Calculated properties

## AlGaInAs<sub>3</sub> (No. 44), (010) facet, 10.4 Å film
r2SCAN+D3(BJ) results
surface energy: 0.85 J/m²

## PbBaSSe (No. 160), (11-20) facet, 9.0 Å film
rSCAN results
remark: doubtful: it includes the strain energy of another functional's geometry
surface energy: 0.43 J/m²

## BiIn<sub>2</sub> (No. 187), (11-20) facet, 13.6 Å film
PBEsol results
surface energy: 0.41 J/m²

## AlIn<sub>2</sub>PSb<sub>2</sub> (No. 44), (010) facet, 6.6 Å film
PBEsol results
surface energy: 0.60 J/m²

## FeMnLaGe<sub>2</sub> (No. 119), (100) facet, 6.2 Å film
PBE results
surface energy: 1.42 J/m²

## NbTiSi<sub>4</sub> (No. 22), (110) facet, 8.3 Å film
PBEsol results
surface energy: 2.65 J/m²

## Ni<sub>2</sub>Ti<sub>2</sub>GeSi (No. 31), (100) facet, 5.5 Å film
MACE-MPA-0 (machine-learned potential) results
surface energy: 2.21 J/m²

## MoNb<sub>2</sub>TiN<sub>4</sub> (No. 187), (11-20) facet, 7.3 Å film
PBE results
surface energy: 2.42 J/m²

## NiRuSi<sub>2</sub> (No. 4), (100) facet, 4.6 Å film
MACE-MPA-0 (machine-learned potential) results
surface energy: 2.13 J/m²

## C<sub>2</sub>Si (No. 156), (11-20) facet, 4.4 Å film
Tersoff (force field) results
surface energy: 1.65 J/m²

## B2 NiMn (Pm-3m), (110) surface, 8.3 Å film
MEAM (force field) results
surface energy: 1.19 J/m²

## scandium orthoaluminate (ScAlO<sub>3</sub>) (No. 12), (001) facet, 19.2 Å film
MACE-MPA-0+D3(BJ) (machine-learned potential) results
surface energy: 1.34 J/m²

## Al<sub>9</sub>Pt<sub>2</sub> (No. 14), (001) facet, 8.8 Å film
PET-OMat-S (machine-learned potential) results
surface energy: 1.19 J/m²

## AlSb (F-43m), (110) surface, 8.8 Å film
PBE results
surface energy: 0.54 J/m²

## Mg (R-3m), (11-20) surface, 9.6 Å film
LDA results
surface energy: 0.94 J/m²
experiment: Mg (P63/mmc): mean surface energy 0.79 J/m²

## HfTi4N5 (I4/m), (001) surface, 4.3 Å film
PET-OMat-S (machine-learned potential) results
surface energy: 1.19 J/m²